Simulation summary

We ran r2SCAN + transition-state theory with r2SCAN vibrations on Al5Mo [R-3c] (0.2 at.% excess Al) (remark: this method missed its lab check on diffusion in compounds; uses lower magnetic states in which it wasn't relaxed; a lower path may exist) and found that its Arrhenius activation energy of the c-axis mass-transport diffusion coefficient of complete formula units (not a tracer coefficient) at 300 °C is 4.85 eV, its lg(D_∥c/(cm²/s)) for net, non-tracer transport of complete formula units, T = 100 °C is -66.9, its lg(D_∥c/(cm²/s)) for net, non-tracer transport of complete formula units, T = 300 °C is -44.0, its lg(D_∥c/(cm²/s)) for net, non-tracer transport of complete formula units, T = 400 °C is -37.7, its pre-exponential term of the formula-unit diffusion coefficient for net transport in the c direction (not a tracer diffusivity) is 0.04 cm²/s and its ΔV* of the net-transport diffusivity of whole formula units (not tracer), along c is 1.06 atomic volumes.